## amorphous Ge0.41Te0.25S0.21As0.13
r2SCAN+rVV10 results
remark: a learned potential made the glass
mass per unit volume: 4.682 g/cm^3
elastic modulus (E): 30.0 GPa
average coordination number Z: 2.97
mean bond length: 2.513 Å
formation energy: -0.0266 eV/atom

## amorphous Ga26Sn26Al24Zn24 oxide
r2SCAN+rVV10 results
remark: a learned potential made the glass
mass per unit volume: 5.378 g/cm^3
elastic modulus (E): 124 GPa
average coordination number of the cations: 4.87
mean bond length: 1.952 Å
formation energy: -2.14 eV/atom

## amorphous Sb20Te43Se37
r2SCAN+rVV10 results
remark: a learned potential made the glass
mass per unit volume: 5.472 g/cm^3
elastic modulus (E): 20.7 GPa
average coordination number Z: 2.39
mean bond length: 2.714 Å
formation energy: -0.0238 eV/atom

## amorphous Si85Ca15 oxide
r2SCAN+rVV10 results
remark: a learned potential made the glass
mass per unit volume: 2.383 g/cm^3
elastic modulus (E): 65.7 GPa
average coordination number of the cations: 4.25
mean bond length: 1.785 Å
formation energy: -3.03 eV/atom

## amorphous Co0.81Zr0.11P0.08
r2SCAN results
remark: a learned potential made the glass
mass per unit volume: 8.229 g/cm^3
average coordination number Z: 12.3
mean bond length: 2.577 Å
formation energy: -0.0940 eV/atom

## amorphous Co0.63B0.19P0.18
r2SCAN results
remark: a learned potential made the glass
mass per unit volume: 7.550 g/cm^3
average coordination number Z: 11.2
mean bond length: 2.365 Å
formation energy: -0.141 eV/atom

## amorphous Ta0.8Hf0.2O2.4
r2SCAN+rVV10 results
remark: a learned potential made the glass
mass per unit volume: 7.858 g/cm^3
elastic modulus (E): 99.3 GPa
average coordination number of the cations: 5.73
mean bond length: 1.987 Å
formation energy: -3.14 eV/atom

## amorphous In0.7Mg0.3O1.35
r2SCAN+rVV10 results
remark: a learned potential made the glass
mass per unit volume: 6.073 g/cm^3
elastic modulus (E): 110 GPa
average coordination number of the cations: 5.37
mean bond length: 2.126 Å
formation energy: -2.06 eV/atom

## amorphous Ge32Te60Se8
r2SCAN+rVV10 results
remark: a learned potential made the glass
mass per unit volume: 5.312 g/cm^3
elastic modulus (E): 22.5 GPa
average coordination number Z: 2.70
mean bond length: 2.642 Å
formation energy: 0.0288 eV/atom

## amorphous Si50Mg27Al23 oxide
r2SCAN+rVV10 results
remark: a learned potential made the glass
mass per unit volume: 2.690 g/cm^3
elastic modulus (E): 93.3 GPa
average coordination number of the cations: 4.28
mean bond length: 1.791 Å
formation energy: -3.02 eV/atom

## amorphous Bi0.55Pb0.45O1.28
r2SCAN+rVV10 results
remark: a learned potential made the glass
mass per unit volume: 8.231 g/cm^3
elastic modulus (E): 30.4 GPa
average coordination number of the cations: 4.37
mean bond length: 2.275 Å
formation energy: -1.22 eV/atom

## amorphous silicon boron barium oxynitride (Si0.84B0.1Ba0.06O0.451N0.959)
r2SCAN+rVV10 results
remark: a learned potential made the glass
mass per unit volume: 2.952 g/cm^3
elastic modulus (E): 151 GPa
average coordination number of the cations: 4.16
mean bond length: 1.850 Å
formation energy: -1.59 eV/atom

## amorphous ZnInSnOx (Zn:In:Sn = 49:38:13)
r2SCAN+rVV10 results
remark: a learned potential made the glass
mass per unit volume: 6.325 g/cm^3
elastic modulus (E): 108 GPa
average coordination number of the cations: 5.00
mean bond length: 2.077 Å
formation energy: -1.68 eV/atom

## amorphous Nb0.79Ti0.21O2.4
r2SCAN+rVV10 results
remark: a learned potential made the glass
mass per unit volume: 4.304 g/cm^3
elastic modulus (E): 74.7 GPa
average coordination number of the cations: 5.63
mean bond length: 1.956 Å
formation energy: -2.92 eV/atom

## amorphous La87Mg13 oxide
r2SCAN+rVV10 results
remark: a learned potential made the glass
mass per unit volume: 6.073 g/cm^3
elastic modulus (E): 77.7 GPa
average coordination number of the cations: 6.15
mean bond length: 2.416 Å
formation energy: -3.54 eV/atom

## amorphous hafnium lanthanum zirconium oxynitride (Hf0.62La0.25Zr0.13O1.12N0.503)
r2SCAN+rVV10 results
remark: a learned potential made the glass
mass per unit volume: 8.183 g/cm^3
elastic modulus (E): 128 GPa
average coordination number of the cations: 6.06
mean bond length: 2.236 Å
formation energy: -3.07 eV/atom

## amorphous In0.66Al0.22Zn0.12O1.44
r2SCAN+rVV10 results
remark: a learned potential made the glass
mass per unit volume: 6.062 g/cm^3
elastic modulus (E): 109 GPa
average coordination number of the cations: 5.24
mean bond length: 2.077 Å
formation energy: -2.07 eV/atom

## amorphous Si38Al37Zr25 oxynitride with 33% N
r2SCAN+rVV10 results
remark: a learned potential made the glass
mass per unit volume: 3.705 g/cm^3
elastic modulus (E): 148 GPa
average coordination number of the cations: 4.72
mean bond length: 1.896 Å
formation energy: -2.53 eV/atom

## amorphous Se0.52Te0.26Ge0.22
r2SCAN+rVV10 results
remark: a learned potential made the glass
mass per unit volume: 4.661 g/cm^3
elastic modulus (E): 16.5 GPa
average coordination number Z: 2.48
mean bond length: 2.478 Å
formation energy: -0.0947 eV/atom

## amorphous Al55Hf26Sr19 oxide
r2SCAN+rVV10 results
remark: a learned potential made the glass
mass per unit volume: 5.213 g/cm^3
elastic modulus (E): 109 GPa
average coordination number of the cations: 5.30
mean bond length: 2.081 Å
formation energy: -3.38 eV/atom

## amorphous lanthanum aluminum hafnium oxynitride (La0.46Al0.35Hf0.19O0.798N0.532)
r2SCAN+rVV10 results
remark: a learned potential made the glass
mass per unit volume: 5.964 g/cm^3
elastic modulus (E): 95.5 GPa
average coordination number of the cations: 5.30
mean bond length: 2.255 Å
formation energy: -2.68 eV/atom

## amorphous silicon barium oxynitride (Si0.93Ba0.07O0.965N0.643)
r2SCAN+rVV10 results
remark: a learned potential made the glass
mass per unit volume: 2.875 g/cm^3
elastic modulus (E): 116 GPa
average coordination number of the cations: 4.22
mean bond length: 1.828 Å
formation energy: -2.14 eV/atom

## amorphous Nb0.17Ti0.12Te0.71O2.08
r2SCAN+rVV10 results
remark: a learned potential made the glass
mass per unit volume: 5.144 g/cm^3
elastic modulus (E): 52.9 GPa
average coordination number of the cations: 4.45
mean bond length: 1.953 Å
formation energy: -1.69 eV/atom

## amorphous Ta55Si32La13 oxide
r2SCAN+rVV10 results
remark: a learned potential made the glass
mass per unit volume: 5.984 g/cm^3
elastic modulus (E): 83.6 GPa
average coordination number of the cations: 5.28
mean bond length: 1.967 Å
formation energy: -3.10 eV/atom